Calculated properties

gaseous Ir(CO)(NCMe), name: (acetonitrile)(carbonyl)iridium
functional: ωB97M-V//ωB97X-D3(BJ)
remark: not checked against measurements
adiabatic electron affinity (AEA) for forming the rearranged anion: 1.37 eV

CH₂CHCH₂(ads) → CH₂CCH₂(ads) + H(ads) on the Pt(111) surface
functional: RPBE//rev-vdW-DF2
remark: not checked against measurements
ΔE_rxn (species adsorbed separately): 0.32 eV